DFT results

WMoTe4 in P-6m2, Al substituting for Mo, 1 in 4; GGA-PBE; net spin moment of the cell 0.997 μB; largest spin moment on one atom 0.283 μB
α-aluminium fluoride in No. 167, neutral F self-interstitial, 32-atom cell; mBJ; net spin moment of the cell 1 μB; largest spin moment on one atom 0.876 μB
trigonal Ga₃InSe₂Te₂ in No. 156, Sn incorporated on the In sublattice, 25% Sn; PBE+D3(BJ) (remark: doubtful: the moment doesn't fit the electron count, so bands are partly filled on this k-mesh); net spin moment of the cell 0.666 μB; largest spin moment on one atom 0.077 μB
trigonal BeO₂Zn in No. 156, neutral Zn vacancy defect, 36-atom cell; LDA (remark: doubtful: the moment doesn't fit the electron count, so bands are partly filled on this k-mesh); net spin moment of the cell 1.202 μB; largest spin moment on one atom 0.196 μB
rhombohedral CrFeO₃ in No. 148, neutral antisite Fe on the Cr sublattice, 40-atom cell; PBEsol+U; net spin moment of the cell 14 μB; largest spin moment on one atom 3.836 μB
3C-silicon carbide in No. 216, N incorporated on the C sublattice, 1 in 27; GGA-PBEsol (remark: doubtful); net spin moment of the cell 0.186 μB; largest spin moment on one atom 0.002 μB
cobalt aluminate spinel, neutral antisite Co on the Al sublattice, 28-atom cell; GGA-PBE; net spin moment of the cell 0.000 μB; largest spin moment on one atom 2.568 μB
monoclinic O₈Si₂TiZr in No. 6, N incorporated on the O sublattice (site 5 of 6), 6.25% N; LDA; net spin moment of the cell 1 μB; largest spin moment on one atom 0.492 μB
trigonal As₂In₆P₃Sb in No. 157, Pb incorporated on the In sublattice (next to 1 As and 3 P), 16.7% Pb; GGA-PBE (remark: doubtful); net spin moment of the cell 0.100 μB; largest spin moment on one atom 0.013 μB
monoclinic Al₃AsSb₂ in No. 8, neutral Sb vacancy defect, under -1% of biaxial strain in the (001) plane, 30-atom cell; HSE (remark: doubtful); net spin moment of the cell 1 μB
rhombohedral MnNiO₆Ti₂ in No. 146, neutral antisite Mn on the Ni sublattice, 40-atom cell; LDA; net spin moment of the cell 9 μB; largest spin moment on one atom 4.144 μB
tetragonal Cs₂O₈RbTa in No. 121, As incorporated on the O sublattice (7-fold site), 1 in 16; r2SCAN+D3(BJ)-ATM; net spin moment of the cell 1 μB; largest spin moment on one atom 0.133 μB